Simulation summary

Task: estimate the transition-state theory on HSE06-D3(BJ)//r2SCAN+rVV10 result for the reaction Si3H8 → SiH(SiH3)2* + H* on a-HfO2 slab with 6.7 surface OH per nm² (surface cell area 1.19 nm², p = 10 Pa) (remark: r2SCAN+rVV10 missed its lab check on sticking probabilities; one patch of a glass that a learned potential made; the product can fall back, so it assumes a further step that takes 1 s; with estimated vibrations).
Answer: log10 of the net rate per site in s⁻¹, ignoring competing reactions (150 °C) -15.0, log10 of the net rate per site in s⁻¹, ignoring competing reactions (250 °C) -15.0, log10 of the net rate per site in s⁻¹, ignoring competing reactions (350 °C) -15.0 and log10 of the net rate per site in s⁻¹, ignoring competing reactions (450 °C) -15.0

Q: What does r2SCAN+rVV10 give for tetrakis(dimethylamido)hafnium adsorbed on a full inhibitor layer of 3-hexyne (bound by hexyne + H* → C6H11*; 3.1 per nm²), less one molecule per cell, on O-terminated TiN(111) with 1 ML O on the sites of the next N layer and H on 1/3 of the O atoms (1.62 nm² surface unit cell)?
A: The shortest distance from the molecule's H to an inhibitor's H is 2.15 Å, the height of the precursor's Hf above the undisturbed layer's top heavy atom is 3.0 Å and the net Bader charge of the adsorbed molecule is 0.02 e.